| compound | symmetry | functional | result |
|---|---|---|---|
| orthorhombic C8H5FeNO2 | P212121 | HSE06 | calculated bandgap energy 5.07 eV |
| hexagonal Ba4Zn3Si5 | P-6m2 | r2SCAN | mean Ba Bader volume 28.2 Å³; mean Zn Bader volume 21.0 Å³; mean Si Bader volume 28.5 Å³ |